First-principles data

| compound | symmetry | case | functional | remark | result |
|---|---|---|---|---|---|
| ZnS | F-43m | Al on Zn's site at the intrinsic stacking fault on (111), charge +1 | DFT-r2SCAN | not checked against measurements | segregation energy (on the site nearest the fault plane, negative if bound, from the side of the polar fault on which the guest's energy is lower) 0.003 eV; segregation energy (on the lowest site near the fault, negative if bound, from the side of the polar fault on which the guest's energy is lower) -0.010 eV |
| one B atom replacing one Al atom 2.9 Å under the Al-terminated (100) face of NiAl | - | - | r2SCAN+rVV10 on rescaled rev-vdW-DF2 geometries | the same calculation in rev-vdW-DF2 missed its lab check on pure metals | segregation energy (from the like site 5.7 Å deep, negative if this site is favored) -0.01 eV |
| Pd_Ni substitutional defect in the first atomic layer of the Ni-terminated δ-Ni2Si(100) surface | - | axes b < a < c | RPBE on rescaled rev-vdW-DF2 geometries | the same calculation in rev-vdW-DF2 missed its lab check on pure metals | segregation energy (from the like site 4.4 Å deep, negative if this site is favored) -0.51 eV |
| Au | Fm-3m | Sc on Au's site at the coherent twin boundary on (111) | PBEsol on rescaled r2SCAN geometries (VASP) | not checked against measurements | segregation energy (on the site nearest the fault plane, negative if bound) 0.029 eV; segregation energy (on the lowest site near the fault, negative if bound) -0.007 eV |
| SiC | P63mc | interstitial He at the double Shockley stacking fault (6,2) on (0001), 4H polytype, Zhdanov numbers counted towards the Si face, charge 0 | r2SCAN (VASP) | not checked against measurements; the roomier sites of the hexagonal layers at the fault's edges weren't tried | segregation energy (on the lowest site near the fault's middle, negative if bound) 0.569 eV |